DFT results

Compound  Space group  Case  Theory  Remark  Result
Ca2VO3  C2/m  Zr substituting for V, 1 in 8  DFT-PBEsol  doubtful: the moment doesn't fit the electron count, so bands are partly filled on this k-mesh  total spin magnetic moment of the cell 1.378 μB; largest local spin magnetic moment μ_spin 2.071 μB
MnFe  P-3m1  -  DFT (r2SCAN)  -  N(E) within ~0.4 eV of E_F 1.018 states/eV per atom
Y5Si3  P63/mcm  antimony atom occupying a silicon lattice site, 1 in every 12 substituted  DFT (r2SCAN)  -  cell parameter a 8.497 Å; c-axis lattice parameter 6.393 Å; avg. dopant–NN distance (11 neighbors) 3.278 Å; relative variation of the volume per atom 0.949 %
SbSeCl  P63mc  sheet, 3 layers  r2SCAN+D3(BJ)  doubtful  electron affinity (EA) 6.73 eV
La4B2N5  C2/m  -  TPSS  -  N(E) within ~0.4 eV of E_F 0.137 states/eV per atom
Ca2Sc3Se6  C2/m  -  DFT (r2SCAN)  -  bulk modulus B 56 GPa
Sc3RuGa3Ge2  P31m  -  DFT-PBEsol  -  N(E) within ~0.4 eV of E_F 0.334 states/eV per atom
Sn2As2Te5  P-3m1  phosphorus atom occupying an arsenic lattice site, 7.14% P substitution  SCAN0  doubtful: the k-mesh, or the interpolation on it, may be too coarse  calculated largest E_g near the Fermi energy 0.962 eV; calculated energy separation between the highest filled and lowest empty states 0.962 eV
Co5Ge3(10-11) surface  P63/mcm  d_slab = 3.7 Å  PET-OMat-S (machine-learned potential)  -  E_surf 1.25 J/m^2
Mo4As3P  Pm  Sb substituting for As (site 1 of 3), 1 in 12  SevenNet-0 (machine-learned potential)  -  substitutional energy 0.68 eV
BaAg2SiS2Te2  C2  (100) surface, 10.7 Å film  DFT-PBEsol  -  ionization potential (IP) 5.09 eV
Mn5Rh(10-10) surface  P-62m  d_slab = 11.3 Å  DFT-PBEsol  doubtful: the cells may be in different spin or electronic states, so their differences needn't come from the stated change  N(E) within ~0.2 eV of E_F 1.344 states/eV per atom
CsTlTcFCl5  Imm2  -  DFT-PBEsol  -  atomic volume 25.9 Å³/atom
BaPd2Sn2(100) surface  P4/nmm  d_slab = 7.1 Å  hybrid DFT (HSE06)  -  calculated energy gap 0.00 eV
Ba2Si  Pnma  (001) surface, 19.9 Å film  WC  -  electron affinity (EA) 1.92 eV
Co7Pt3  C2/m  -  MEAM (force field)  -  bulk modulus B 218 GPa
Hf4ZrC2N3  C2/m  -  DFT-PBEsol  -  N(E) within ~0.2 eV of E_F 0.233 states/eV per atom
Ba5Ag3  Fmmm  magnesium atom occupying a silver lattice site (10-fold site), 1 in every 12 substituted  DFT-PBEsol  -  N(E) within ~0.4 eV of E_F 1.022 states/eV per atom
TiNb5  C2/m  tungsten atom occupying a titanium lattice site, 1 in every 4 substituted  r2SCAN+SOC  -  N(E) within ~0.4 eV of E_F 1.358 states/eV per atom
PdAgF4  P21/c  -  WC  doubtful: it includes the strain energy of another functional's geometry  formation energy -1.23 eV atom⁻¹
Hf6IrSb2  P31m  bismuth atom occupying an antimony lattice site, 1 in every 6 substituted  DFT-PBEsol  -  N(E) within ~0.4 eV of E_F 0.626 states/eV per atom
Hf4Co7Ge6  Im-3m  Pb substituting for Ge, 1 in 12  DFT (r2SCAN)  -  cell parameter a 7.833 Å; avg. dopant–NN distance (5 neighbors) 2.598 Å; relative variation of the volume per atom 2.101 %
WAl12  Im-3  strontium atom occupying a tungsten lattice site, 1 in every 4 substituted  r2SCAN+SOC  -  N(E) within ~0.4 eV of E_F 0.352 states/eV per atom
Pd3InSn  C2/m  -  SevenNet-0 (machine-learned potential)  -  bulk modulus B 118 GPa
Al4N3P  P3m1  selenium atom occupying a phosphorus lattice site, 1 in every 4 substituted  DFT-PBEsol  -  substitutional energy 0.34 eV
AuAg2  I4/mmm  copper atom occupying a silver lattice site, 1 in every 18 substituted  MVS  -  N(E) within ~0.4 eV of E_F 0.273 states/eV per atom
ZrTiMoCu  F-43m  Hf substituting for Ti, 1 in 8  hybrid DFT (HSE06)  -  N(E) within ~0.4 eV of E_F 0.604 states/eV per atom
Hf2Au3Cu  P4mm  -  DFT (r2SCAN)  -  cell parameter a 3.494 Å; c-axis lattice parameter 8.634 Å; theoretical density 15.94 g cm⁻³; average nearest-neighbour interatomic distance 2.794 Å; closest atom–atom distance 2.725 Å
V4CrMn  P4/mmm  neutral Mn-on-V antisite (next to 1 Cr, 4 Mn and 9 V), 24-atom cell  DFT (r2SCAN)  -  average displacement of first-nearest-neighbor atoms away from the defect site -0.015 Å; maximum host-atom displacement Δr_max 0.029 Å
MgZn2SeTe2  P3m1  neutral H interstitial, 24-atom cell, from the pure elements  DFT-PBEsol  -  E_form 1.38 eV
HoIn3(111) surface  Pm-3m  d_slab = 5.3 Å  PBEsol+SOC  -  E_surf 0.83 J/m^2
Nb2W2S5Se3  P1  chlorine atom occupying a selenium lattice site (site 1 of 3), 1 in every 6 substituted  r2SCAN+rVV10  -  N(E) within ~0.4 eV of E_F 0.395 states/eV per atom